{"formula": "chalcopyrite SnBeAs2", "xc": "r²SCAN", "total (electronic + ionic) dielectric constant": 13}